Crystal & Symmetry & System & Functional & Result \\
\hline
Zn4SnGeO8 & C2/m & - & PBEsol & highest zone-centre vibration of the computed cell 717.3 cm⁻¹; energy of mixing from Zn2GeO4 and Zn2SnO4 in the Imma structure -1.947 meV/atom \\
ScInSb2Se6 & Pm & - & r²SCAN+D3(BJ) & highest zone-centre vibration of the computed cell 259.0 cm⁻¹; energy of mixing from ScSbSe3 and InSbSe3 in the P21/m structure 6.240 meV/atom \\
CrAu5 & Cmmm & biaxially strained by -2.25% in the (001) plane & MACE-MPA-0 (machine-learned potential) & highest zone-centre vibration of the computed cell 177.9 cm⁻¹; energy relative to the unstrained cell 6.197 meV/atom; mean in-plane stress, positive in tension -2.627 GPa \\
Y2SeSTe & Imm2 & - & PBEsol & highest zone-centre vibration of the computed cell 261.8 cm⁻¹; energy of mixing from Y2Se2Te and Y2S2Te in the Immm structure 11.05 meV/atom \\
ZrSn3O8 & I-42m & - & r2SCAN & highest zone-centre vibration of the computed cell 737.0 cm⁻¹ \\
monoclinic NaN3 & - & - & r2SCAN & highest zone-centre vibration of the computed cell 2190 cm⁻¹ \\
Li3SbSe4 & I-42m & - & PET-OMat-S+D3(BJ) (machine-learned potential) & highest zone-centre vibration of the computed cell 385.3 cm⁻¹ \\
InGaTe2I2 & P1 & - & rVV10 & highest zone-centre vibration of the computed cell 215.4 cm⁻¹; energy of mixing from InTeI and GaTeI in the C2/m structure 8.950 meV/atom \\
ordered Zn0.75Cd0.25Se & P-43m & - & PBEsol & highest zone-centre vibration of the computed cell 210.9 cm⁻¹; energy of mixing from ZnSe and CdSe in the F-43m structure 12.28 meV/atom \\
Cd5ZnO6 & P-4m2 & - & HSE06 & highest zone-centre vibration of the computed cell 591.0 cm⁻¹ \\
TiS2Br2 & C2/m & - & HSE06+D3 & highest zone-centre vibration of the computed cell 613.9 cm⁻¹ \\
AgZn2I5 & P1 & - & r2SCAN & highest zone-centre vibration of the computed cell 205.7 cm⁻¹ \\